Simulation summary

Formula & System & Functional & Remark & Result \\
\hline
phosphorus-doped oxide (PSG) with 1 P per 8 Si (Si$_{32}$P$_4$O$_{74}$ cell) & reaction P=O + HF → P(F)-OH of one molecule with one P=O bond, at one 1.45 Å bond picked as typical, with the attacked P bonded to O at 1.45, O at 1.57, O at 1.57 and O at 1.58 Å, and the double bond's O to 1 P, at the transition state & r²SCAN+rVV10 & the glass is a bond-switching model & Bader atomic charge Q of the attacked phosphorus centre 3.77 e; net Bader charge on the double-bond oxygen -1.42 e; Bader charge q of the F from the incoming molecule -0.78 e; QTAIM charge of the transferred H atom 0.68 e \\
BPSG oxide with atomic ratios B/Si = 3/14 and P/Si = 2/14 (simulation cell Si$_{28}$B$_6$P$_4$O$_{75}$) & reaction P-O + NH3 → P-NH2 + H-O of one molecule with one P-O bond, at one 1.56 Å bond picked as typical, with the attacked P bonded to 4 O, and the leaving O to 1 P and 1 Si at an angle of 151° to the bond, before the molecule comes & r²SCAN+rVV10 & the glass is a bond-switching model & Bader atomic charge Q of the attacked phosphorus centre 3.76 e; atoms-in-molecules (AIM) net charge of the leaving oxygen -1.60 e \\